Calculated properties

Formula  Space group  Case  Functional  Remark  Result
a-In-Ga-O (cation ratio In:Ga = 1:5)  -  O atom (bonded to 3 Ga; 2.84 Å from the defect) (the higher in coupling of 2 such) at an O vacancy with two H 3.9 and 4.1 Å away (charge 0; as two H on metals; the missing O was bonded to 3 Ga; the metals nearest to the vacant site are Ga at 2.1 Å, Ga at 2.1 Å, Ga at 2.8 Å, Ga at 2.9 Å and Ga at 2.9 Å)  r2SCAN  such values missed their lab check; a learned potential made the glass; includes a lasting rearrangement of the glass  ¹⁷O quadrupole coupling constant (C_Q) 4.93 MHz; electric field gradient asymmetry parameter 0.42
SiHI₂ adsorbed on Si-terminated tetragonal WSi₂(112) precovered with 6.4 CH per nm²  -  1.24 nm² cell  rev-vdW-DF2  this method missed its lab check on clean surfaces; the surface itself rearranges; the layer rearranges into a higher form than its reference, and a lower one may exist; an adsorbed state may be short-lived  shift in adsorption energy vs. the clean surface (positive if weaker) 0.31 eV
the aqueous cleavage of the Zr-O bond of Zr(OH)3-OZr(OH)3 (a cluster model of ZrO2) by H3PO4  -  4 further explicit waters, etchant at 1 mol/L, a path on which the metal first binds the new group  B3LYP-D4/C-PCM  this method missed its lab check; a lower path may exist; the metal has fewer neighbors than in many solids, so may react far more easily than its film; the metal may hold too few waters; ωB97M-V's barriers on metals are below measured ones; forms with a further bridge, which can be much lower, were left out  free energy difference at 25 °C between the two points that fix the ωB97M-V barrier (upper minus lower) 37.7 kJ mol⁻¹
hafnium zirconate  Pc, no. 7  S-on-O substitution (SO), on the O site with 2 Hf + 2 Zr neighbours at a mean 2.19 Å, net spin 1 μB at charge +5 and 0 μB at charge +4, in a metastable form at charge +5  HSE06  it has rearranged away from the named sites; one charge is never the lowest (negative U); an unsure charge correction; a lower structure may be missing; such energies were too low in their lab check  vertical optical emission energy, conduction band to defect, charge +5 before capture 4.33 eV
a-In-Zn-O (cation ratio In:Zn = 1:3)  -  O atom (bonded to 4 Zn; 2.75 Å from the defect) at an O vacancy holding one H (charge -1; as H on metal; the missing O was bonded to 1 In and 3 Zn; nearest metals Zn at 1.9 Å, Zn at 2.0 Å, Zn at 2.1 Å, In at 2.2 Å and Zn at 3.1 Å)  r2SCAN  such values missed their lab check; a learned potential made the glass; it may ionize in a larger cell; metals trap two of the electrons, and in HSE06 such forms are almost never as stable as charge +1  ¹⁷O quadrupole coupling constant (C_Q) -1.78 MHz; electric field gradient asymmetry parameter 0.41
gallium(III) antimonide  F4̄3m, no. 216  O interstitial at the Ga-core 90° Shockley partial dislocation, Burgers vector 1/6⟨112⟩, line along ⟨110⟩, glide plane (111), core structure: glide set, with the double-period reconstruction, one defect per 17.3 Å of line  HSE06 on r2SCAN geometries  the same calculation in r2SCAN missed its lab check in Si; an electronic state is unsure  defect–dislocation binding energy for q = 0, positive for attraction 1.08 eV
AlCl₃ adsorbed on the Ni-precovered (22.4 nm⁻²), Al/Ni-terminated (110) surface of NiAl  -  0.94 nm² cell  optB88-vdW//rev-vdW-DF2  the same calculation in rev-vdW-DF2 missed its lab check on clean surfaces; the surface itself rearranges; the program warned about an electronic state; the layer rearranges into a higher form than its reference, and a lower one may exist  Ead (negative = bound) -2.78 eV; shift in adsorption energy vs. the clean surface (positive if weaker) -1.05 eV
the aqueous oxidation of the Ga-P bond of Ga(OH)2(H2O)-PH2 (a cluster model of GaP) by H2O2  -  3 further explicit waters, etchant at 1 mol/L, multistep oxidation  DLPNO-CCSD(T)/CBS//B3LYP-D4 plus ωB97M-V/SMD solvation  this method missed its lab check; includes the metal's uptake of water; the metal may hold too few waters  relative Gibbs free energy of TS1 (Ga-O bond forming and 2 H transfers, 25 °C, separated reactants set to zero) 58.9 kJ mol⁻¹; free energy of intermediate 1 (bond not yet cleaved, new ligand other than water bound to the metal) at 25 °C with respect to the separated reactants 9.3 kJ mol⁻¹; ΔG(separated reactants → TS2) at 25 °C (H transfer) 79.9 kJ mol⁻¹; relative Gibbs energy ΔG of INT2 (bond uncleaved, incoming non-water group bound to the metal, 25 °C, separated reactants as zero) 31.8 kJ mol⁻¹; Gibbs free energy of TS3 relative to separated reactants, P-O formation with Ga-P and O-O cleavage and H transfer, at 25 °C 83.9 kJ mol⁻¹
Cl interstitial in amorphous In-Ga-Zn-O (In:Ga:Zn = 1:1:4)  -  at a site where it rests at charge -1 as a chloride ion, with Cl bonded to Zn at 2.43 Å, In at 2.57 Å, Zn at 2.77 Å, Fermi level at the conduction band minimum, against ½Cl2  HSE06  a learned potential made the glass; not checked against measurements; one site in one model; includes a lasting rearrangement of the glass  formation energy at charge -1 -1.46 eV
O vacancy near the interface of SiO₂ on Si₀.₇₅Ge₀.₂₅(001) at the in-plane lattice constant of Si  -  0.9 Å into the Si0.75Ge0.25 from interface 1, total charge 0, reaction: among the atoms of Si-Si + NH3, a step that breaks N-H and forms Si-H  HISS  one path at one site in one model; a more direct path may be much lower; not checked against measurements  transition-state energy relative to the isolated neutral site and gas-phase NH₃ 0.28 eV
am-In₂O₃  -  O vacancy with one H 3.3 Å away (charge 0; as H on metal; the missing O was bonded to 3 In; the metals nearest to the vacant site are In at 1.6 Å, In at 2.1 Å, In at 2.4 Å, In at 3.1 Å and In at 3.8 Å)  HSE06  not checked against measurements; a learned potential made the glass  energy relative to the average of the two neighboring charge states (positive if this form is never stable) 2.58 eV
an O vacancy with added H near the interface of amorphous La2O3 on amorphous SiO2  -  2.4 Å into the amorphous La2O3 from interface 1  HSE06  one site in one model; not checked against measurements  binding energy with respect to atomic H (positive = exothermic binding), q = +1 → +1 3.36 eV; binding energy with respect to atomic H (positive = exothermic binding), q = 0 → 0 3.16 eV